Computed values

SiH4 on (CH3)3CN-precovered Mo(110) (2.9 (CH3)3CN/nm²), periodic surface cell of 1.75 square nanometres by rev-vdW-DF2 (remark: it may split as it lands) → d(Si_ads–Mo_surf), shortest 2.50 Å, d(H_ads–Mo_surf), shortest 1.81 Å, length of the longest Si-H bond within the adsorbed species 1.74 Å
SiOH on Si-terminated h-MoSi2(10-11) by rev-vdW-DF2 → d(Si_ads–Mo_surf), shortest 2.48 Å, d_min(Si_ads-Si_surf) 2.58 Å, oxygen–hydrogen bond length in the adsorbate 0.97 Å, oxygen–silicon bond length in the adsorbate 1.65 Å
SiI2OH adsorbed on the Si-terminated Mo3Si(110) surface by rev-vdW-DF2 → d(Si_ads–Mo_surf), shortest 2.46 Å, d(I_ads–Mo_surf), shortest 2.97 Å, oxygen–hydrogen bond length in the adsorbate 0.97 Å, oxygen–silicon bond length in the adsorbate 1.65 Å, silicon–iodine bond length in the adsorbate 2.72 Å